Simulation summary

Q: What does rVV10 give for Sn2S3 [#166]?
A: The calculated electronic band gap is 0.00 eV.
When Sn2S3 (Pnma) is measured, the band gap is 1.1 eV.